DFT results

Crystal; Space group; System; Theory; Remark; Result
(100) Ga₂Al₃O₈ surface; C2/m, monoclinic; thickness t = 9.0 Å; r2SCAN+D3(BJ); -; DOS near EF (about ±0.2 eV) 0.591 states/eV per atom
Pt2NiCu3; C2/m; -; r2SCAN-L; -; DOS near EF (about ±0.2 eV) 0.584 states/eV per atom
HfTaS₂Se₂; P2/m, monoclinic; isolated sheet, 2-layer stack; r2SCAN+D3(BJ); -; DOS near EF (about ±0.2 eV) 0.356 states/eV per atom
(001) Pd₈Cu₃ surface; C2/m, monoclinic; thickness t = 9.4 Å; r2SCAN meta-GGA; -; DOS near EF (about ±0.2 eV) 1.351 states/eV per atom
(010) Ag₃Zn₃Ga₂ surface; C2/m, monoclinic; thickness t = 8.5 Å; DFT (PBEsol); doubtful; DOS near EF (about ±0.2 eV) 0.267 states/eV per atom
silicon telluride; P3̄1m, trigonal; isolated sheet, layer count 1; rVV10; -; DOS near EF (about ±0.2 eV) 0.469 states/eV per atom
(111) Ir₆Al₂B surface; Fm3̄m, cubic; thickness t = 4.5 Å; HSE06 hybrid DFT; -; DOS near EF (about ±0.2 eV) 0.636 states/eV per atom
Y2RuNi; Fm-3m; (110) surface, 7.1 Å film; r2SCAN+rVV10; doubtful; DOS near EF (about ±0.2 eV) 0.653 states/eV per atom
CoGaGe; P4/nmm, tetragonal; -; DFT-LDA; -; "DOS near EF (about ±0.2 eV) 0.605 states/eV per atom; maximum local spin moment 0.000 μB; spin polarization around the Fermi energy 12.77 %"
(112̄0) diyttrium carbide surface; P3̄m1, trigonal; thickness t = 5.3 Å; r2SCAN+SOC; -; DOS near EF (about ±0.2 eV) 0.744 states/eV per atom
(010) marcasite-type platinum dibismuthide surface; -; thickness t = 10.2 Å; vdW-DF-cx; -; DOS near EF (about ±0.2 eV) 0.502 states/eV per atom
(101̄0) Sc₆ZnBi₂ surface; P6̄2m, hexagonal; thickness t = 6.7 Å; r2SCAN meta-GGA; -; DOS near EF (about ±0.2 eV) 1.199 states/eV per atom
(100) BaAgCuSb₂ surface; P4/nmm, tetragonal; thickness t = 4.7 Å; DFT (PBEsol); -; DOS near EF (about ±0.2 eV) 0.445 states/eV per atom
InGa₃N₃As; Cm, monoclinic; -; OFR2; -; DOS near EF (about ±0.2 eV) 0.060 states/eV per atom
La5Ag3; P4/mmm; -; DFT (PBEsol); -; "DOS near EF (about ±0.2 eV) 1.186 states/eV per atom; polycrystalline shear modulus in the Voigt-Reuss-Hill approximation 18.75 GPa; E_VRH 48.07 GPa; elastic modulus C11 59.49 GPa; elastic modulus C12 32.18 GPa; elastic modulus C13 28.32 GPa"
(101̄1) V₅Co₈ surface; R3̄m, rhombohedral; thickness t = 7.8 Å; DFT (PBEsol); doubtful: the cells may be in different spin or electronic states, so their differences needn't come from the stated change; "DOS near EF (about ±0.2 eV) 1.350 states/eV per atom; spin polarization around the Fermi energy -20.34 %"
(101̄0) Nb₂IrAl₃ surface; P6₃/mmc, hexagonal; thickness t = 8.9 Å; r2SCAN+SOC; -; DOS near EF (about ±0.2 eV) 0.465 states/eV per atom
Ti₄AlSb; -; (110)-oriented film, ca. 10 Å thick, in the ordered crystal's own setting; HSE06 hybrid DFT; -; DOS near EF (about ±0.2 eV) 0.750 states/eV per atom
(110) VMnCoSi surface; F4̄3m, cubic; thickness t = 4.0 Å; LDA+SOC; -; "DOS near EF (about ±0.2 eV) 0.976 states/eV per atom; maximum local spin moment 0.205 μB; largest orbital moment magnitude on any atom 0.003 μB"
(110) Hf₂TaRu surface; P4/mmm, tetragonal; thickness t = 9.1 Å; r2SCAN meta-GGA; -; DOS near EF (about ±0.2 eV) 0.830 states/eV per atom
(010) Pt₅Cu surface; Cmmm, orthorhombic; thickness t = 11.6 Å; r2SCAN meta-GGA; -; DOS near EF (about ±0.2 eV) 1.030 states/eV per atom
(112̄0) Ba₂PtSi surface; R3m, rhombohedral; thickness t = 8.6 Å; BEEF-vdW; -; DOS near EF (about ±0.2 eV) 1.044 states/eV per atom
La6AlSb2; -; (10-10) film, about 7 Å thick (on the ordered crystal's own axes), with Lu for the outermost La; r2SCAN meta-GGA; doubtful; DOS near EF (about ±0.2 eV) 1.404 states/eV per atom
(100) CsCuF₃ surface; I4/mcm, tetragonal; thickness t = 9.7 Å; DFT (PBEsol); doubtful; DOS near EF (about ±0.2 eV) 0.225 states/eV per atom
(001) SrMg₂Pt surface; Cmcm, orthorhombic; thickness t = 8.1 Å; DFT (PBEsol); -; DOS near EF (about ±0.2 eV) 0.585 states/eV per atom
Ni₂AuIn₄; R3̄m, rhombohedral; -; HSE12s; -; DOS near EF (about ±0.2 eV) 0.360 states/eV per atom
Ti4VGa5; P4/mmm; -; DFT-LDA; -; DOS near EF (about ±0.2 eV) 0.686 states/eV per atom
Ir4PtAl5; P4/mmm; (110) surface, 8.3 Å film; HSE06 hybrid DFT; -; DOS near EF (about ±0.2 eV) 0.402 states/eV per atom
(001) Si₃C surface; Cmcm, orthorhombic; thickness t = 5.0 Å; MS-PBEl; -; DOS near EF (about ±0.2 eV) 0.396 states/eV per atom
Ti2CrAg; P4/mmm; (110) surface, 6.4 Å film; MS0; -; DOS near EF (about ±0.2 eV) 1.284 states/eV per atom
SrCa₂Au₃; P4/mmm, tetragonal; -; MS1; -; DOS near EF (about ±0.2 eV) 0.650 states/eV per atom
GaAlNAs; P2221; -; HSE06 hybrid DFT; -; DOS near EF (about ±0.2 eV) 0.102 states/eV per atom